{"formula": "zincblende GeSi", "sg": "F-43m", "case": "silicon-site yttrium, ordered structure, charge state +1, off-center Y", "xc": "r2SCAN", "remark": "rough, as its electronic state depends on the k-points", "off-centre shift of yttrium relative to the lattice site [Å]": 0.85}
{"formula": "4H-SiC", "sg": "P63mc", "case": "silicon-site yttrium, -1 charged defect on a quasi-cubic Si site of the 4H lattice", "xc": "r2SCAN", "off-centre shift of yttrium relative to the lattice site [Å]": 0.06}
{"formula": "c-BAs", "case": "boron-site yttrium, charge state 0, optimized geometry with off-center Y, similar to an interstitial-vacancy complex", "xc": "r2SCAN", "off-centre shift of yttrium relative to the lattice site [Å]": 1.01}